At the transition-state theory on rev-vdW-DF2//r2SCAN+rVV10 level, the reaction O-H* + Hf(MeCp)2Me2 → O-Hf(MeCp)2Me* + CH4 (Hf(MeCp)2Me2 = dimethylbis(methylcyclopentadienyl)hafnium) on β-Si₃N₄(0001) slab carrying 6.0 OH and 6.0 NH surface groups per nm² (A = 1.50 nm², P = 10 Pa) (remark: this method missed its lab check on sticking probabilities; the slab has a lower form) shows a log10 of the net rate per site in s⁻¹, ignoring competing reactions (150 °C) of 0.8, a log10 of the net rate per site in s⁻¹, ignoring competing reactions (250 °C) of 0.3, a log10 of the net rate per site in s⁻¹, ignoring competing reactions (350 °C) of 0.0 and a log10 of the net rate per site in s⁻¹, ignoring competing reactions (450 °C) of -0.2.